Simulation summary

formula, symmetry, case, functional, remark, result
PtSeTe, P3m1, "neutral platinum-on-selenium antisite (Pt_Se), 27-atom supercell, elemental reference states", DFT-PBE, doubtful: it includes the strain energy of another functional's geometry, E_form 0.50 eV
SrHfMoO6, F-43m, "neutral vacancy on the strontium sublattice (V_Sr), supercell of 36 atoms", DFT-PBE, doubtful, cell spin magnetic moment 1.998 μB
TiSiGe, F222, "(110) surface, slab thickness = 8.4 Å", DFT-PBE, doubtful: it includes the strain energy of another functional's geometry, E_surf 1.92 J m-2
ordered Zr0.5Ti0.5O2, C2/m, "(110) surface, slab thickness = 3.6 Å", PW91, -, conduction band minimum below the vacuum level 3.70 eV
LiCaSb, P4/nmm, "neutral Ca interstitial, under +1% of biaxial strain in the (001) plane (on the ordered crystal's own axes), 24-atom cell, from the pure elements", DFT-PBE, doubtful: it includes the strain energy of another functional's geometry, E_form 3.11 eV
Al3GaP4, P-43m, -, PET-MAD-S 1.6 (machine-learned potential), -, formation energy per atom -0.68 eV per atom
CsOs2O6, I41/amd, "nitrogen-for-oxygen substitution (N_O), 1 of 24 replaced", DFT (r2SCAN), "doubtful: the average over energy may be far from the value at the Fermi level itself, and can even change the other way", density of states N(E) averaged over approximately EF ± 0.4 eV 0.513 states/eV per atom
FePt4Co3, P-4m2, -, DFT-PBE, -, volume 13.6 Å3/atom
beta-Sn3N4, -, "(0001) surface, slab thickness = 8.6 Å", DFT-PBEsol, -, average distance from each atom to its closest neighbor 2.011 Å; geometric slab thickness excluding atomic radii 7.635 Å; smallest interatomic separation 1.955 Å
orthorhombic LiGaS2, -, "(010) surface, slab thickness = 7.9 Å", DFT (LDA), -, conduction band minimum below the vacuum level 3.76 eV
β-Ga2O3, C2/m, "(100) surface, slab thickness = 6.1 Å", rSCAN, -, valence band maximum below the vacuum level 7.52 eV
AlGa5As6, Cm, -, DFT-PBE, -, smallest interatomic separation 2.483 Å
HfRhGa, P-62m, "(10-10) surface, slab thickness = 6.3 Å", DFT-PBE, -, E_surf 2.00 J m-2
zinc-blende SnC, F-43m, -, DFT-PBE, -, volume 16.5 Å3/atom
CsBrF4, C2/m, "selenium-for-bromine substitution (Se_Br) (site 2 of 2), 1 of 4 replaced", HSE06@PBE, -, theoretical ε(lowest unoccupied) − ε(highest occupied) 2.644 eV; cell spin magnetic moment 1 μB; largest single-site spin moment (m_max) 0.343 μB
In6P5As, C222, "neutral interstitial hydrogen (H_i), 24-atom supercell, elemental reference states", PBE+D3(BJ), doubtful: it includes the strain energy of another functional's geometry, E_form 1.56 eV